Computed values

CeVO3 in Pnma by r²SCAN => theoretical density 6.68 g/cc, decomposition energy (negative if stable) -60 meV per atom, atomisation energy per atom 6.68 eV per atom; vs lab value: density 6.69 g/cm³ (perovskite, from unit-cell volume)
AlSiCN in P3m1, nonmagnetic calculation by r²SCAN => theoretical density 3.16 g/cc, atomisation energy per atom 5.63 eV per atom
BaMgF4 in Cmcm by r²SCAN+rVV10 => theoretical density 4.73 g/cc, decomposition energy (negative if stable) 13 meV per atom, atomisation energy per atom 5.32 eV per atom; vs lab value: BaMgF4 (Cmc21): density 4.5 g/cm³
Mo3B2 in P4/mbm by r²SCAN => theoretical density 9.05 g/cc, decomposition energy (negative if stable) 21 meV per atom, atomisation energy per atom 6.25 eV per atom, density of states at the Fermi level 0.47 per eV per atom; vs lab value: density 9.071 g/cm³ (X-ray density)